| formula | system | method | remark | result |
|---|---|---|---|---|
| amorphous In-Ga-Zn oxide (In:Ga:Zn = 1:1:4) | O atom (bonded to 1 In and 3 Zn; 3.44 Å from the defect) at an O vacancy with one H 2.9 Å away (charge -1; as H on metal; the missing O was bonded to 4 Zn; the metals nearest to the vacant site are Zn at 1.1 Å, Zn at 1.6 Å, Zn at 2.2 Å, Zn at 3.2 Å and Zn at 3.3 Å) | r2SCAN | such values missed their lab check; a learned potential made the glass; metals trap two of the electrons, and in HSE06 such forms are almost never as stable as charge +1; includes a lasting rearrangement of the glass | quadrupole coupling C_Q of ¹⁷O 2.64 MHz; field-gradient asymmetry η 0.47 |
| amorphous In-Ga-Zn oxide (In:Ga:Zn = 2:3:1) | O atom (bonded to 1 In and 2 Ga; 3.55 Å from the defect) at an O vacancy (charge 0; the missing O was bonded to 1 In and 2 Ga; nearest metals Ga at 1.6 Å, In at 1.7 Å, Ga at 2.2 Å, Zn at 2.9 Å and In at 3.1 Å) | r2SCAN | such values missed their lab check; a learned potential made the glass | quadrupole coupling C_Q of ¹⁷O 5.42 MHz; field-gradient asymmetry η 0.33 |
| amorphous In-Ga-Zn oxide (In:Ga:Zn = 2:1:3) | O atom (bonded to 2 In, 1 Ga and 1 Zn; 3.99 Å from the defect) at an O vacancy holding one H (charge +1; as H on metal; the missing O was bonded to 3 In; nearest metals In at 2.1 Å, In at 2.2 Å, In at 2.6 Å, Ga at 2.7 Å and Ga at 3.2 Å) | HSE06 on r2SCAN geometries | such values missed their lab check; a learned potential made the glass; the sign means little, as η is near 1 | quadrupole coupling C_Q of ¹⁷O 1.65 MHz |
| amorphous In-Ga-Zn oxide (In:Ga:Zn = 5:1:3) | O atom (bonded to 2 In and 2 Zn; 3.71 Å from the defect) at interstitial H (charge -1; as a hydroxyl; nearest metals In at 2.3 Å, Zn at 2.5 Å, In at 2.5 Å, In at 2.7 Å and Zn at 3.0 Å) | LAK on r2SCAN geometries | such values missed their lab check; a learned potential made the glass; metals trap two of the electrons, and in HSE06 such forms are almost never as stable as charge +1; includes a lasting rearrangement of the glass | quadrupole coupling C_Q of ¹⁷O 4.68 MHz |
| amorphous Ga-Zn-O with Ga:Zn = 5:1 | O atom (bonded to 3 Ga; 2.74 Å from the defect) at an O vacancy holding two H (charge +2; as one H on metal and a hydroxyl; the missing O was bonded to 3 Ga; nearest metals Ga at 1.8 Å, Ga at 1.8 Å, Ga at 2.5 Å, Ga at 3.3 Å and Ga at 3.4 Å) | r2SCAN | such values missed their lab check; a learned potential made the glass | quadrupole coupling C_Q of ¹⁷O 5.10 MHz; field-gradient asymmetry η 0.51 |
| amorphous In-Zn-O with In:Zn = 2:1 | O atom (bonded to 2 In and 2 Zn; 2.77 Å from the defect) at interstitial H (charge -1; as H on metal; nearest metals Zn at 1.6 Å, Zn at 1.7 Å, In at 2.9 Å, In at 3.3 Å and Zn at 3.6 Å) | r2SCAN | such values missed their lab check; a learned potential made the glass; usually not the lowest form at this charge; includes a lasting rearrangement of the glass | quadrupole coupling C_Q of ¹⁷O -1.86 MHz; field-gradient asymmetry η 0.60 |
| amorphous In-Ga-Zn oxide (In:Ga:Zn = 1:3:2) | O atom (bonded to 1 In, 1 Ga and 2 Zn; 2.87 Å from the defect) at an O vacancy holding one H (charge +1; as H on metal; the missing O was bonded to 2 Ga and 2 Zn; nearest metals Zn at 1.7 Å, Ga at 1.9 Å, Ga at 2.3 Å, Zn at 2.4 Å and Ga at 3.4 Å) | LAK on r2SCAN geometries | such values missed their lab check; a learned potential made the glass | quadrupole coupling C_Q of ¹⁷O -2.47 MHz |
| amorphous In-Zn-O with In:Zn = 1:3 | O atom (bonded to 1 In and 3 Zn; 3.84 Å from the defect) (the lower in coupling of 2 such) at an O vacancy (charge +2; the missing O was bonded to 4 Zn; nearest metals Zn at 2.2 Å, Zn at 2.4 Å, Zn at 2.5 Å, Zn at 2.8 Å and Zn at 3.5 Å) | LAK on r2SCAN geometries | such values missed their lab check; a learned potential made the glass | quadrupole coupling C_Q of ¹⁷O -2.33 MHz |